Calculated properties

Within DFT (r2SCAN), the (100) surface of Ni2MnIn (Fm-3m) (ending in half a plane of Ni over MnIn) is found to have a tensile surface stress averaged over directions of 0.6 N/m.

The (011) surface of C8H7NdO9 (P-1) (ending in H over half a plane of H and O) was studied in r²SCAN+rVV10 (remark: 4f levels left out), where its tensile surface stress averaged over directions equals 0.1 N/m.

Within DFT (r2SCAN), a (10-14) slab of Ni-Cu compound Ni3Cu (R-3m, #166) (top layer Ni3Cu, then Ni3Cu) is found to have a tensile surface stress averaged over directions of 2.0 N/m.

A (131) slab of calcium yttrium selenide CaY5Se6 (C2/m, #12) (top layer CaY5Se6, then CaY5Se6) was studied in DFT (r2SCAN), where its tensile surface stress averaged over directions equals 1.8 N/m.